Computed values

α-cristobalite SiO2(101) with a single-silanol density of 4.9 nm⁻², band of the antisymmetric N-H stretch of NH2 bonded to N and Ru (one mode per cell) at the reacting site after the step O-Ru(EtCp)* + N2H4 → O-Ru(NHNH2)* + EtCpH (earlier: Ru(EtCp)(dmpd) binds at O-H and loses dmpd as Hdmpd; dmpd = 2,4-dimethylpentadienyl), supercell cross-section 1.6 nm²
functional: GGA-PBEsol
remark: not checked against measurements; the product may have lower forms
infrared intensity per cell for polarization perpendicular to the surface: 8.3 km/mol